Pd6TaMg (space group P4/mmm, no. 123) by PET-OMAD-S (machine-learned potential) -> compression modulus 173 GPa